Calculated properties

At the MACE-MPA-0 (machine-learned potential) level, PtSiCSn (#25) (remark: without LO-TO splitting) shows an ω_max(Γ) of 605 cm-1.

According to PBEsol, CsGeN (#129) (remark: without LO-TO splitting) has an ω_max(Γ) of 933 cm-1.

At the PET-OMat-S (machine-learned potential) level, Ni4Zn3 intermetallic (#139) (remark: without LO-TO splitting) shows an ω_max(Γ) of 265 cm-1.

According to PBEsol, AuCuTe (Cmcm) (remark: without LO-TO splitting) has an ω_max(Γ) of 208 cm-1.

According to HSE06, Rh3Cd2In intermetallic (#123) (remark: without LO-TO splitting) has an ω_max(Γ) of 193 cm-1.

According to SevenNet-l3i5 (machine-learned potential), MnTl12 (Im-3) (remark: without LO-TO splitting) has an ω_max(Γ) of 56 cm-1.

According to PET-OMat-S (machine-learned potential), Na2LaScTe4 (P2/m) (remark: without LO-TO splitting) has an ω_max(Γ) of 200 cm-1.

According to MACE-MPA-0 (machine-learned potential), the lanthanum iron titanium selenide La2FeTiSe6 (#225) (remark: without LO-TO splitting) has an ω_max(Γ) of 260 cm-1.

According to MACE-MPA-0 (machine-learned potential), Ti2TaCr intermetallic (#123) (remark: without LO-TO splitting) has an ω_max(Γ) of 212 cm-1.

According to Stillinger-Weber (force field), a sheet of WS2 (+1% biaxial strain in its plane) (remark: without LO-TO splitting) has an ω_max(Γ) of 487 cm-1.

According to HSE06, TaW7 (I4/mmm) (remark: without LO-TO splitting) has an ω_max(Γ) of 216 cm-1.

At the Stillinger-Weber (force field) level, Zn8S5Se2Te (#156) (remark: without LO-TO splitting) shows an ω_max(Γ) of 454 cm-1.

According to SevenNet-l3i5 (machine-learned potential), Zr3Fe2Cu intermetallic (#123) (remark: without LO-TO splitting) has an ω_max(Γ) of 205 cm-1.

At the MACE-MPA-0 (machine-learned potential) level, NbWMn4 (P-3m1) (remark: without LO-TO splitting) shows an ω_max(Γ) of 257 cm-1.

At the PBEsol level, LaCuCdAs2 (P3m1) (remark: without LO-TO splitting) shows an ω_max(Γ) of 198 cm-1.

At the PBEsol level, the magnesium gold antimonide MgAuSb (#216) ((001) in-plane biaxial strain of +2%, no out-of-plane cell relaxation) (remark: without LO-TO splitting) shows an ω_max(Γ) of 187 cm-1.

At the MACE-MPA-0 (machine-learned potential) level, Mo5RhPt2 (P3m1) (remark: without LO-TO splitting) shows an ω_max(Γ) of 194 cm-1.

According to MACE-MPA-0 (machine-learned potential), TaWN (P4/nmm) (remark: without LO-TO splitting) has an ω_max(Γ) of 362 cm-1.

At the PBEsol level, the cesium gallium bromide CsGaBr6 (#1) (remark: without LO-TO splitting) shows an ω_max(Γ) of 280 cm-1.

According to HSE06, NbCoNi (Cmcm) (remark: without LO-TO splitting) has an ω_max(Γ) of 318 cm-1.

According to LDA, CaGeSe2 (Fd-3m) (remark: without LO-TO splitting) has an ω_max(Γ) of 241 cm-1.

At the PET-OMAD-S+D3(BJ) (machine-learned potential) level, La2SiBr2 (R-3m) (remark: without LO-TO splitting) shows an ω_max(Γ) of 272 cm-1.

At the HSE06 level, ZrCdMg2 (P4/mmm) (remark: without LO-TO splitting) shows an ω_max(Γ) of 272 cm-1.

At the PET-OMat-S (machine-learned potential) level, Si3Bi4 (#215) (remark: without LO-TO splitting) shows an ω_max(Γ) of 323 cm-1.